formula & symmetry & system & theory & result \\
\hline
Heusler Au2ZrIn & Fm-3m & - & r²SCAN & calculated density 12.84 g/cm³; energy above the lowest-energy combination of other phases 29 meV atom⁻¹; E$_{coh}$ 4.26 eV atom⁻¹; electronic density of states at the Fermi level N(E$_{F}$) 0.31 per eV per atom \\
ErMg$_{3}$ & #221 & - & PBEsol, quasi-harmonic to first order & α$_{L}$ (directional mean, 300 K, PBEsol) 17.1 10⁻⁶/K; mean linear CTE (300–1000 K, PBEsol) 17.9 10⁻⁶/K; PBEsol Grüneisen parameter γ at 300 K 1.29; PBEsol temperature derivative of pressure at constant volume at 300 K 2.13 MPa/K \\
K$_{3}$PS$_{3}$ & #160 & - & r²SCAN & calculated density 2.11 g/cm³; energy above the lowest-energy combination of other phases 47 meV atom⁻¹; E$_{coh}$ 3.22 eV atom⁻¹ \\
2H-cadmium iodide & - & - & r2SCAN+rVV10 & hole effective mass in the heaviest direction 2.45 mₑ; energy separation to the next band at the valence band maximum 0.26 eV; minimum CB to CB+1 separation ΔE$_{min}$ around the CBM 2.52 eV; closest approach in energy of the top valence band to the next lower band around the VBM 0.00 eV; average in-plane m$_{e}$* 0.43 mₑ \\
calcium nitride fluoride (Ca$_{2}$NF) & #166 & - & r2SCAN+rVV10 & formation energy -2.31 eV atom⁻¹ \\
Ca2GaSeBr5 & P3m1 & - & r2SCAN+rVV10 & calculated density 3.82 g/cm³; energy above the lowest-energy combination of other phases 34 meV atom⁻¹; E$_{coh}$ 3.72 eV atom⁻¹ \\
LiCaCu$_{2}$Sb$_{2}$ & #164 & - & r²SCAN & resistivity ρ at 300 K 27.9 μΩ·cm \\
CaBe$_{2}$BN$_{3}$ & #38 & - & r2SCAN+rVV10 & magnetic moment 0.00 μB/atom \\
CaI$_{3}$(SCN) & #4 & - & r2SCAN+rVV10 & mean atomic volume 32.4 Å3/atom \\
potassium tetrasilicate (K$_{2}$Si$_{4}$O$_{9}$) & #176 & - & r2SCAN+rVV10 & magnetic moment 0.00 μB/atom \\
Ca$_{2}$Ti$_{3}$O$_{8}$ & #12 & - & r²SCAN & calculated density 3.65 g/cm³; energy above the lowest-energy combination of other phases 9 meV atom⁻¹; E$_{coh}$ 6.56 eV atom⁻¹ \\
TlAu(CN)$_{4}$ & #12 & gap: HSE06, wavelength: 589, thickness: 500 & r2SCAN with independent particles and HSE06's gap & ion-clamped dielectric constant within the independent-particle approximation (IPA) 3.08 \\